Simulation summary

Formula & Case & Functional & Remark & Result \\
\hline
amorphous In-Ga-Zn-O (In:Ga:Zn = 1:4:1) & O atom (bonded to 2 Ga and 1 Zn; 3.03 Å from the defect) at interstitial H (charge +1; as a hydroxyl; nearest metals Ga at 2.4 Å, Ga at 2.6 Å, In at 2.6 Å, Ga at 2.8 Å and Ga at 2.9 Å) & r2SCAN meta-GGA & not checked against measurements; a learned potential made the glass; includes a lasting rearrangement of the glass; without the cell's charged background, about 0.2 eV higher per unit of positive charge; with the core hole its sign may differ & initial-state oxygen 1s core-electron binding energy minus its mean value in the film without defects -0.32 eV; O 1s BE shift (initial state only, same atom, defective minus pristine) -0.05 eV \\
gaseous PHCl⁺ & cation of: chlorohydridophosphorus & ωB97M-V//ωB97X-D3(BJ) & - & 2S+1 (ground state) 1 \\
aqueous cleavage of the Si-O bond of SiF-O at a corner of the cage Si4O6, whose other corners bear H (a cluster model of SiO2) by F⁻ & 3 added explicit waters, c(etchant) = 1 mol/L, along the associative path & ωB97M-V/C-PCM//B3LYP-D4 & this method missed its lab check; in ωB97M-V/SMD it lies below a neighboring minimum, so is no barrier from that side & ΔG of TS1 for Si-F bond formation at 25 °C with respect to the separate reactants 40.1 kJ/mol \\
NO adsorbed on Al/Ir-terminated IrAl(110) & - & optB88-vdW//rev-vdW-DF2 & the same calculation in rev-vdW-DF2 missed its lab check on binding energies & harmonic-oscillator adsorption free energy at 10 Pa, 200 °C -0.71 eV; harmonic-oscillator adsorption free energy at 10 Pa, 300 °C -0.47 eV; harmonic-oscillator adsorption free energy at 10 Pa, 400 °C -0.23 eV \\